Calculated properties

compound & symmetry & method & electronic density of states near the Fermi level (within about 0.4 eV) [states/eV per atom] & ω$_{max}$(Γ) of the simulation cell [cm-1] \\
\hline
orthorhombic Al$_2$CaGa$_2$LiZn$_4$ & C222, no. 21 & HSE & 0.296 & 285.5 \\